* SrPbCdO2ICl [Cm]: DFT (r2SCAN) formation enthalpy -1.80 eV atom⁻¹
* Hg4SnSe3Te2 [R3m]: PET-OMAD-S (machine-learned potential) lowest ω_opt(Γ) (< 0 if imaginary) -29.03 1/cm